{"compound": "zirconium titanium germanide ZrTi5Ge3", "space_group": "Amm2", "method": "SevenNet-l3i5 (machine-learned potential)", "mean atomic volume [Å³/atom]": 17.2}
{"compound": "MoWSTeSe2", "space_group": "Cm", "method": "rev-vdW-DF2", "mean atomic volume [Å³/atom]": 21.4}
{"compound": "CaPtZnAl2", "space_group": "I4mm", "method": "r2SCAN+rVV10", "mean atomic volume [Å³/atom]": 18.9}
{"compound": "Ga2TeS", "space_group": "Cm", "method": "PET-OMAD-S+D3(BJ) (machine-learned potential)", "mean atomic volume [Å³/atom]": 24.0}
{"compound": "BaLi2SiSTeSe2", "space_group": "Cm", "method": "r2SCAN", "mean atomic volume [Å³/atom]": 26.3}
{"compound": "yttrium cobalt antimonide YCoSb2", "space_group": "P4/nmm", "method": "r2SCAN", "mean atomic volume [Å³/atom]": 22.3}
{"compound": "cesium lead bismuth chloride CsPbBiCl6", "space_group": "P312", "method": "HSE06", "mean atomic volume [Å³/atom]": 40.1}
{"compound": "iron ruthenium boride Fe2RuB3", "space_group": "R32", "method": "HISS", "mean atomic volume [Å³/atom]": 8.4}